SevenNet-0 (machine-learned potential) run on La2AgGe3Si3 (Amm2) finished: lowest optical phonon at the zone centre (negative if imaginary) = -122.1 cm⁻¹
DFT-PBEsol run on ordered Sn0.25Si0.75C (P3m1), -3% (0001) biaxial strain finished: lowest optical phonon at the zone centre (negative if imaginary) = 111.0 cm⁻¹, mean electronic relative permittivity = 7.801